Task: estimate the r²SCAN result for V2GeSi3 (Amm2) (on the lattice of W2GeSi3).
Answer: bulk resistivity at room temperature 14.8 μΩ cm

Q: What does r²SCAN give for MnZn2CoSe4 (manganese zinc cobalt selenide) (P-42m)?
A: The maximum site-projected spin moment is 4.291 Bohr magnetons.

Q: What does LDA give for SrPt3Cu2 intermetallic (P6/mmm)?
A: The volume is 16.6 Å^3/atom.

Task: estimate the PBEsol result for Nb2W3C2N3 (P3m1).
Answer: volume 10.4 Å^3/atom